First-principles data

Crystal, Space group, System, Functional, Remark, Common logarithm of the equilibrium S-to-host atom ratio in solid solution at 100 °C, Common logarithm of the equilibrium S-to-host atom ratio in solid solution at 400 °C, Common logarithm of the equilibrium S-to-host atom ratio in solid solution at 800 °C
WN, Pm-3m, "S at an interstitial site (S_i), S kicks out one N and occupies its site, H2S and H2 partial pressures of 1 bar each, neglecting compound formation", r2SCAN+rVV10 on rescaled r2SCAN geometries, "not checked against measurements; the lowest interstitial has a host atom off its site, which may take a high barrier to reach; in the undisturbed crystal it would dissolve less, bind to vacancies more strongly and perhaps move faster", -40.6, -23.6, -15.6